DFT results

Q: What does GGA-PBEsol give for HgLi2SiSe4 (space group I-42m)?
A: The εs is 12.

Q: What does GGA-PBEsol give for InNaGeF6 (space group P312)?
A: The εs is 11.

Task: estimate the r²SCAN result for AgCaAsO4 (space group I-4).
Answer: εs 7

Task: estimate the GGA-PBEsol result for BiBaK (space group F-43m) (remark: doubtful).
Answer: εs 10

Task: estimate the GGA-PBEsol result for Al5P4As (space group I-4).
Answer: εs 11

In experiments on MgTe (β, wurtzite, P63mc) at ambient pressure, the static permittivity is 6.1.
Q: What does LDA give for MgTe (space group P4_2/mnm) (under an applied pressure of 1 GPa)?
A: The εs is 8.

Task: estimate the GGA-PBEsol result for RbYTe2 (space group R-3m).
Answer: εs 13

Task: estimate the r²SCAN result for Zn3BeS4 (space group R3m).
Answer: εs 8

Q: What does GGA-PBEsol give for ScLaNa2SeS3 (space group Pm)?
A: The εs is 18.

Q: What does r²SCAN give for ZnCu2I2Cl2 (space group Cmm2)?
A: The εs is 7.

Task: estimate the r²SCAN result for SnMg4GeO8 (space group P3m1).
Answer: εs 10

Task: estimate the GGA-PBEsol result for TlHF2 (space group R-3m) (uniaxial [0001] strain of +1%, laterally clamped) (remark: doubtful: two programs disagree under PBEsol).
Answer: εs 16